(11$\bar{2}$0) Hg$_{2}$AsI surface (No. 160), thickness t = 6.7 Å / DFT-LDA / mean nearest-neighbour distance 2.578 angstrom / separation of the film's two opposite outermost atomic planes 5.026 angstrom / shortest interatomic distance d$_{min}$ 2.488 angstrom
In$_{2}$GaAlN$_{4}$ (No. 82), As at the In position ($\mathrm{As_{In}}$) (site 2 of 2), 1 of 8 replaced / PET-MAD-S 1.6 (machine-learned potential) / substitution energy E$_{sub}$ 2.3 eV
LaYRe4Si2C2 (Amm2) / DFT (PBE) / enthalpy of formation -0.5 eV atom⁻¹
(10$\bar{1}$0) wurtzite indium phosphide surface (No. 186), thickness t = 14.6 Å / revPBE / ionisation energy 5.1 eV [observed: InP (F-43m): ionisation energy 5.7 eV (photoemission threshold)]
cubic perovskite barium zirconate / DFT (PBEsol) / a 4.180 angstrom [observed: a = 4.193 Å (cubic perovskite)]
La2Al2I (P63/mmc), (11-20) surface, 4.4 Å film / DFT (PBEsol) / WF 3.3 eV
rock salt titanium nitride (No. 225) / DFT (PBEsol) / density of states within about 0.2 eV of the Fermi energy 0.404 states/eV per atom / Fermi-surface average of v$_{F}$ 7.307 10⁵ m/s
HfSSe (No. 156), nanosheet, 1L nanosheet / r2SCAN+rVV10 (remark: doubtful) / electron affinity (EA) 5.0 eV
Ag$_{3}$Sb (No. 59), neutral Ag self-interstitial ($\mathrm{Ag_{i}}$), 32 atoms per supercell / DFT (PBE) / max. displacement of host atoms 1.209 angstrom
HfSnS2Se2 (Pm) / RPBE (remark: doubtful: it includes the strain energy of another functional's geometry) / enthalpy of formation -0.8 eV atom⁻¹
germanium disulfide (No. 72) / PBE+D3(BJ) / calculated density 2.998 g cm⁻³ / mean nearest-neighbour distance 2.242 angstrom / a 5.745 angstrom / lattice parameter b 8.985 angstrom / unit cell dimension c 5.870 angstrom / average distance between S and its 2 nearest neighbours 2.242 angstrom [observed: GeS2 (orthorhombic, Fdd2): density 2.942 g/cm³ (287 K)]
ordered Ta$_{0.5}$Nb$_{0.5}$C (No. 123) / DFT (PBE) / mean atomic volume 11 Å^3/atom
(100) CoNi$_{2}$Si$_{6}$ surface (No. 139), thickness t = 5.7 Å / DFT (PBE) / density of states within about 0.2 eV of the Fermi energy 0.488 states/eV per atom
(100) ZrCuSiAs surface (No. 129), thickness t = 9.1 Å / RPBE / WF 4.4 eV
pseudocubic cadmium indium selenide / DFT (PBE) / a 5.891 angstrom / unit cell dimension c 6.084 angstrom [observed: a = 5.823 Å (298 K, a = c)]
ThRhAl (P-62m) / SevenNet-0 (machine-learned potential) / elastic constant C$_{44}$ 18.77 GPa / ν (Hill average) 0.433 / isotropic aggregate V$_{P}$ 3.852 km/s / shear sound speed (polycrystalline) 1.324 km/s / Debye temperature from elastic constants 163.1 K